r²SCAN+rVV10 gives WSnS2Se2 (P3m1, no. 156) a density of states within about 0.2 eV of the Fermi level of 0.248 states/eV per atom.